Computed values

| Formula | Symmetry | Functional | Remark | Result |
|---|---|---|---|---|
| MgGa2SnN4 | I-42m | r2SCAN+rVV10 | the crystal is unstable | energy released on reaction with solid magnesium 1.46 eV per Mg atom |
| Al2 Er6 Ge7 | C2/m, #12 | r²SCAN | the crystal is unstable | energy released on reaction with solid magnesium 0.52 eV per Mg atom |
| Ga1 Li2 Mg2 | Cmcm, #63 | r²SCAN | - | energy released on reaction with solid magnesium 0.00 eV per Mg atom; first-stage gravimetric Mg uptake capacity 4108.6 % |
| rhombohedral Sb₂Te₃ | - | r²SCAN | - | energy released on reaction with solid magnesium 1.90 eV per Mg atom; first-stage gravimetric Mg uptake capacity 11.6 % |
| Cu1 O1 Zr6 | P1̄, #2 | r²SCAN | the crystal is unstable | energy released on reaction with solid magnesium 0.40 eV per Mg atom |
| Ba3 K1 N1 | P6₃/mmc, #194 | r²SCAN | the crystal is unstable | energy released on reaction with solid magnesium 0.43 eV per Mg atom |
| C1 V4 | I4₁/amd, #141 | r²SCAN | - | energy released on reaction with solid magnesium 0.00 eV per Mg atom; first-stage gravimetric Mg uptake capacity 0.0 % |
| W5Si3-type V₅Si₃ | - | r²SCAN | - | energy released on reaction with solid magnesium 0.00 eV per Mg atom; first-stage gravimetric Mg uptake capacity 0.0 % |
| Al1 N1 Zr3 | Cmcm, #63 | r²SCAN | - | energy released on reaction with solid magnesium 0.00 eV per Mg atom; first-stage gravimetric Mg uptake capacity 0.0 % |
| Er2CuAl3 | R-3m | r²SCAN | - | energy released on reaction with solid magnesium 0.00 eV per Mg atom; first-stage gravimetric Mg uptake capacity 0.0 % |
| Al1 La2 Sb4 | P4̄m2, #115 | r2SCAN+rVV10 | the crystal is unstable | energy released on reaction with solid magnesium 1.19 eV per Mg atom |
| Te1 Zr3 | I4̄, #82 | r²SCAN | - | energy released on reaction with solid magnesium 0.00 eV per Mg atom; first-stage gravimetric Mg uptake capacity 0.0 % |
| Dy3 Fe1 Ge3 | C2/m, #12 | r2SCAN+rVV10 | the crystal is unstable | energy released on reaction with solid magnesium 0.63 eV per Mg atom |
| Co1 La8 | Fm3̄m, #225 | r²SCAN | the crystal is unstable | energy released on reaction with solid magnesium 0.59 eV per Mg atom |